ωB97M-V//ωB97X-D3(BJ) run on gas-phase dissociative electron attachment e⁻ + SiH3(dmae) → SiH3⁻ + dmae, dmae: 2-dimethylaminoethoxo (remark: not checked against measurements) finished: reaction threshold energy from thermochemistry at 0 K = 3.30 eV
r2SCAN on r2SCAN+rVV10 geometries run on (101) face of alpha-cristobalite SiO2 carrying 4.9 hydroxyls per square nanometre as single silanols, In atom (bonded to 3 C, and to O of the surface) of intact adsorbed InMe3, adsorption density 0.61 nm⁻² finished: Bader charge on In in the ground state = 1.26 e, atoms-in-molecules (AIM) charge on In with the core vacancy present and its charge counted = 1.63 e, gain in QTAIM electron population of the adsorbate due to the core hole (exaggerates the charge transfer) = 0.09
RPBE + defect scattering theory run on orthorhombic Rh2Si in No. 62, Si-on-Rh antisite, 4c Rh position, closest atom Si at 2.39 Å (remark: not checked against measurements) finished: direction-averaged residual resistivity per atomic percent in the dilute limit = 62.1 μΩ cm per at.%
r2SCAN+rVV10 run on organosilicate glass (SiCOH) with two methyl groups to three Si (modelled as Si27C18O45H54), reaction Si-CH3 + HBr → Si-Br + CH4 of one molecule with one Si-CH3 bond, at one 1.85 Å bond picked as typical, with the attacked Si bonded to 3 O and 1 C, and the leaving C to 3 H and 1 Si at angles of 108°, 112° and 113° to the bond, at the transition state (remark: the glass is a bond-switching model; a higher saddle may lie on the way) finished: imaginary-mode wavenumber with the rest of the host held rigid = 280 cm-1, Si(attacked)–C(leaving) distance = 2.13 Å, distance of the molecule's bromine atom from the attacked silicon atom = 3.47 Å, Br(molecule)–H(transferred) distance = 2.55 Å, internuclear distance r from the migrating H to the leaving-group C = 1.13 Å
CCSD(T)//ωB97X-D3(BJ) run on the gas-phase dissociative electron attachment e⁻ + CF3CH=CHCF3 → CF3CHCHCF2⁻ + F, parent molecule: (E)-1,1,1,4,4,4-hexafluoro-2-butene (remark: not checked against measurements) finished: reaction threshold energy from thermochemistry at 0 K = 3.33 eV
B2GP-PLYP-D3(BJ)//ωB97X-D3(BJ) run on F atom loss from gaseous C2HF5 to form CHF2CF2, parent molecule: pentafluoroethane (remark: not checked against measurements) finished: bond dissociation energy (BDE) at 0 K = 5.27 eV
PBEsol ΔSCF on r2SCAN+rVV10 geometries run on 0.25 ML O(hcp)/Ru(0001)-(2×2), Si atom (in ISi; bonded to I, and to O and Ru of the surface) of reacted SiI4 (split into ISi (on O and Ru) and 3 × I (on Ru)), adsorption density 0.99 nm⁻² (remark: not checked against measurements; other products may be lower) finished: ΔE_B(Si 2p3/2) relative to Si bound to 4 I in SiI4(g), with the adsorbate-free work function φ added to the Fermi-referenced E_B = -3.09 eV
B2GP-PLYP-D3(BJ)//ωB97X-D3(BJ) run on gas-phase ion-pair formation e⁻ + Hf(NH2)2(NMe2) → Hf(NH2)2⁺ + NMe2⁻ + e⁻ (remark: not checked against measurements) finished: reaction threshold energy from thermochemistry at 0 K = 9.66 eV
scalar-relativistic ωB97M-V run on isolated system of one neutral magnesium atom and one neutral osmium atom, lowest-energy electronic solution found, classical scattering integral over the repulsive part of the pair potential, energy as E_CM (remark: not checked against measurements) finished: momentum-transport cross section for collisions at 100 eV = 3.77 Å², momentum-transport cross section for collisions at 300 eV = 2.29 Å², momentum-transport cross section for collisions at 1000 eV = 1.18 Å², momentum-transport cross section for collisions at 3000 eV = 0.592 Å²
r2SCAN+rVV10 run on tetragonal (P42/nmc) ZrO2, clamped to the polar phase's (101) plane at -1% biaxial strain, in its own lowest orientation (remark: not checked against measurements) finished: computed electronic band gap = 4.63 eV
r2SCAN on HSE06 geometries run on h-boron nitride in No. 194, vacancy–H defect pair (V_{N}–H_{i}), at the measured lattice, charge +1, spin 1/2, about Cs symmetry, nucleus: B with 3 N at 1.44 to 1.49 Å, 2.43 Å from the atom with the most spin, mean of 2 alike (remark: this charge is never the stable one) finished: ¹¹B quadrupolar coupling constant C_Q = 3.59 MHz, Voronoi spin population of the atom = 0.006 electrons
PBEsol ΔSCF on r2SCAN+rVV10 geometries run on Ge(100)-(2×1), with one SH and one H on each dimer, and every SH on the same side of the row, surface Ge atom (bonded to S and 3 Ge; 2.1 Å below the surface's top heavy atom; one of 4 alike) (remark: its lab check passed, but had no case like this; a 3p hole stands in for the 3d one) finished: Ge 3d5/2 photoelectron peak position on a vacuum-referenced binding-energy scale calibrated with one experimental line = 34.51 eV, E_B(Ge 3d5/2) − E_B(substrate Ge 3d5/2) = 0.33 eV